[HSE06] tetragonal ZrSiO₄ (I4₁/amd, tetragonal), vanadium at the zirconium position, on 1 of 8 sublattice sites: a-axis length = 6.582 angstrom, cell length c = 5.934 angstrom, ⟨dNN⟩ (dopant site, 8-fold coordination) = 2.104 angstrom, ΔV_atom/V_atom = -1.591 %
[r2SCAN] trigonal MgCuSi (P31m, trigonal), germanium at the silicon position (next to 6 Cu and 3 Mg), on 1 of 9 sublattice sites: a-axis length = 6.282 angstrom, cell length c = 4.001 angstrom, ⟨dNN⟩ (dopant site, 9-fold coordination) = 2.623 angstrom, ΔV_atom/V_atom = 0.700 %
[r2SCAN] alpha-NiS (P63/mmc): a-axis length = 3.413 angstrom, cell length c = 5.212 angstrom, mass density = 5.733 g/cm3, average nearest-neighbour interatomic distance = 2.362 angstrom, shortest nearest-neighbor distance = 2.362 angstrom [lab value: a = 3.439, c = 5.348 Å (NiAs type, form stable above 485 C), density = 5.5 g/cm³ (NiAs type)]
[r2SCAN] tetragonal Ti₃RhZn₂ (P4mm, tetragonal), mercury at the zinc position (next to 1 Rh, 9 Ti and 4 Zn), on 1 of 8 sublattice sites: a-axis length = 3.168 angstrom, cell length c = 9.251 angstrom, ⟨dNN⟩ (dopant site, 14-fold coordination) = 2.965 angstrom, ΔV_atom/V_atom = 1.763 %
[r2SCAN+D3(BJ)] monoclinic NbTeBr₃ (P2/c, monoclinic), selenium at the tellurium position, on 1 of 8 sublattice sites: a-axis length = 6.665 angstrom, lattice constant b = 7.154 angstrom, cell length c = 12.61 angstrom, ⟨dNN⟩ (dopant site, 3-fold coordination) = 2.592 angstrom, ΔV_atom/V_atom = -0.598 %
[HSE06] double perovskite MgLa₂GeO₆, iron at the magnesium position, on 1 of 4 sublattice sites: a-axis length = 5.541 angstrom, cell length c = 13.26 angstrom, ⟨dNN⟩ (dopant site, 6-fold coordination) = 2.090 angstrom, ΔV_atom/V_atom = 0.675 %
[r2SCAN] rhombohedral Cd₇Se₃Te₄ (R3m, rhombohedral), arsenic at the tellurium position (site 1 of 4), on 1 of 12 sublattice sites: a-axis length = 4.482 angstrom, cell length c = 77.36 angstrom, ⟨dNN⟩ (dopant site, 4-fold coordination) = 2.591 angstrom, ΔV_atom/V_atom = -1.170 %
[r2SCAN] VHfNbC3 (P3m1): a-axis length = 3.147 angstrom, cell length c = 7.600 angstrom, mass density = 9.128 g/cm3, average nearest-neighbour interatomic distance = 2.189 angstrom, shortest nearest-neighbor distance = 2.127 angstrom
[PBEsol] tetragonal InCr₄NiSe₈ (I4̄m2, tetragonal), arsenic at the selenium position (next to 3 Cr and 1 Ni), on 1 of 16 sublattice sites (remark: doubtful): a-axis length = 7.339 angstrom, cell length c = 10.38 angstrom, ⟨dNN⟩ (dopant site, 4-fold coordination) = 2.408 angstrom, ΔV_atom/V_atom = -1.209 %
[r2SCAN] NaCl-type SnTe, chlorine at the tellurium position, on 1 of 16 sublattice sites: a-axis length = 6.365 angstrom, ⟨dNN⟩ (dopant site, 6-fold coordination) = 3.209 angstrom, ΔV_atom/V_atom = -0.241 %
[r2SCAN] tetragonal Sc₂NbSi₂ (P4/mbm, tetragonal): a-axis length = 6.895 angstrom, cell length c = 3.776 angstrom, mass density = 4.421 g/cm3, average nearest-neighbour interatomic distance = 2.610 angstrom, shortest nearest-neighbor distance = 2.466 angstrom
[r2SCAN] orthorhombic Zr₅Ti₅Ge₆ (Amm2, orthorhombic), aluminum at the germanium position (site 1 of 4), on 1 of 12 sublattice sites: a-axis length = 5.365 angstrom, lattice constant b = 13.49 angstrom, cell length c = 7.895 angstrom, ⟨dNN⟩ (dopant site, 11-fold coordination) = 2.839 angstrom, ΔV_atom/V_atom = 0.407 %